Calculations on the gas-phase dissociative electron attachment e⁻ + [AlMe2(OiPr)]2 → AlMe2(OiPr)⁻ + AlMe2(OiPr) with B2GP-PLYP-D3(BJ)//ωB97X-D3(BJ) (remark: not checked against measurements) yield a thermochemical reaction threshold ΔE(0 K) of 2.76 eV.

Calculations on the gas-phase dissociative electron attachment e⁻ + Ta(NtBu)(NH2)2 → Ta(NH2)2 + NtBu⁻ with r2SCAN-D4//ωB97X-D3(BJ) (remark: not checked against measurements) yield a thermochemical reaction threshold ΔE(0 K) of 5.73 eV.

Calculations on the gas-phase dissociative electron attachment e⁻ + GaH2(NMe2) → GaH2 + NMe2⁻ with ωB97M-V//ωB97X-D3(BJ) (remark: not checked against measurements) yield a thermochemical reaction threshold ΔE(0 K) of 2.93 eV.

With ωB97M-V//ωB97X-D3(BJ), we obtain for free-electron attachment to gas-phase Ru(OAc) producing the atomic ruthenium anion and neutral OAc (remark: not checked against measurements; an atom's spin-orbit lowering may be too small) a thermochemical reaction threshold ΔE(0 K) of 2.97 eV.

Calculations on the gas-phase dissociative ionization e⁻ + LaI2 → LaI + I⁺ + 2 e⁻ with ωB97M-V//ωB97X-D3(BJ) (remark: not checked against measurements; includes a large, rough spin-orbit shift; a ground state's spin is unsure; spin-contaminated) yield a thermochemical reaction threshold ΔE(0 K) of 14.00 eV.

With r2SCAN-D4//ωB97X-D3(BJ), we obtain for the gas-phase dissociative ionization e⁻ + WBr → W + Br⁺ + 2 e⁻ (remark: not checked against measurements; includes a large, rough spin-orbit shift; a ground state's spin is unsure) a thermochemical reaction threshold ΔE(0 K) of 15.45 eV.

Calculations on the gas-phase ion-pair formation e⁻ + TaF4(OH) → TaF3(OH)⁺ + F⁻ + e⁻ with PBE0-D3(BJ)//ωB97X-D3(BJ) (remark: not checked against measurements) yield a thermochemical reaction threshold ΔE(0 K) of 9.64 eV.

With CCSD(T)//ωB97X-D3(BJ), we obtain for the gas-phase dissociative ionization e⁻ + BMe(NMe2) → B(NMe2) + CH3⁺ + 2 e⁻ (remark: not checked against measurements) a thermochemical reaction threshold ΔE(0 K) of 12.61 eV.

Calculations on the appearance of Sr⁺ from gas-phase SrI under electron impact (co-products: I + 2 e⁻) with PBE0-D3(BJ)//ωB97X-D3(BJ) (remark: not checked against measurements; the neutral has a lower form) yield a thermochemical reaction threshold ΔE(0 K) of 8.65 eV.

With PBE0-D3(BJ)//ωB97X-D3(BJ), we obtain for the process NbCl5(OH2)(g) + e⁻ → NbCl4(OH2)(g) + Cl⁺(g) + 2e⁻ (remark: not checked against measurements) a thermochemical reaction threshold ΔE(0 K) of 15.84 eV.

With B2GP-PLYP-D3(BJ)//ωB97X-D3(BJ), we obtain for the gas-phase DEA reaction RuCl4 + e⁻ → RuCl3 + Cl⁻ (remark: not checked against measurements; a ground state's spin is unsure) a thermochemical reaction threshold ΔE(0 K) of -0.89 eV.

Calculations on the gas-phase ion-pair formation e⁻ + Hdmamp → CH3C(CH2)(CH3)OH⁺ (rearranged) + NMe2⁻ + e⁻ (parent molecule: 1-dimethylamino-2-methyl-2-propanol) with r2SCAN-D4//ωB97X-D3(BJ) (remark: not checked against measurements) yield a thermochemical reaction threshold ΔE(0 K) of 8.44 eV.